InGa4P3As2 (Imm2) by PET-OMAD-S (machine-learned potential) => heat of formation -0.32 eV/atom
AgAlSe2 (silver aluminum selenide) (P3m1), +0.5% uniaxial strain along [1-100] by DFT (r2SCAN) => computed energy band gap 1.46 eV [observed: unstrained AgAlSe2 (chalcopyrite, I-42d): band gap 2.55 eV]
BaSrNb2O6 (Fm-3m) by MACE-MPA-0 (machine-learned potential) => bulk modulus B0 163 GPa
Ag3Si (P6_3/mmc) by MACE-MPA-0 (machine-learned potential) => heat of formation 0.17 eV/atom
D03 Mn3Ga (Fm-3m) by hybrid DFT (HSE06) (remark: not the ground state) => magnetic moment 3.16 μB/atom [observed: Mn3Ga (cubic D0_3, Fm-3m): saturation moment per atom 0.133 μB (film, 300 K, on V-buffered MgO, possible atomic disorder)]
Mg2HgZn3Te6 (P3m1) by DFT-PBEsol => second-order elastic constant C13 27.93 GPa, second-order elastic constant C33 76.17 GPa, second-order elastic constant C44 13.58 GPa, isotropic Poisson ratio (VRH) 0.331, longitudinal acoustic velocity (polycrystalline average) 3.450 km s⁻¹, transverse wave speed cT in a polycrystalline solid 1.734 km s⁻¹
RbKBaSrCl6 (R3) by DFT (LDA) => heat of formation -2.69 eV/atom
Ag3Cu (Pm-3m) by DFT (r2SCAN) => unit-cell edge length a 3.990 angstrom, ρ 10.12 g/cm³, mean NN distance 2.821 angstrom
ThSeF2 (Pmmn) by hybrid DFT (HSE06) => ρ 8.388 g/cm³, mean NN distance 2.585 angstrom, unit-cell edge length a 4.142 angstrom, unit-cell parameter b 5.442 angstrom, c 6.131 angstrom, ⟨d⟩ from the Se site to its 16 NNs 3.271 angstrom
LaPdAu2 (R3m) by AM05 => electronic density of states near the Fermi level (within about 0.2 eV) 0.442 states/eV per atom, average band velocity magnitude at EF 5.089 10⁵ m/s
NaK3S2 (P-4m2) by MACE-MPA-0 (machine-learned potential) => V/N 32.0 Å^3/atom
Ba3SiO (Imma) by DFT (r2SCAN) => Voigt–Reuss–Hill shear modulus 16.28 GPa, Hill Young's modulus EH 43.21 GPa, isotropic Poisson ratio (VRH) 0.327, longitudinal acoustic velocity (polycrystalline average) 3.588 km s⁻¹, transverse wave speed cT in a polycrystalline solid 1.820 km s⁻¹
ScNbV2P2 (I4mm) by DFT-PBEsol => computed energy band gap 0.00 eV
Pd5In (R32) by hybrid DFT (HSE06) => V/N 15.7 Å^3/atom
W2GaC (R3m) by SevenNet-0 (machine-learned potential) => V/N 13.4 Å^3/atom
Ca2MgSe3 (Immm) by MACE-MPA-0 (machine-learned potential) => heat of formation -1.74 eV/atom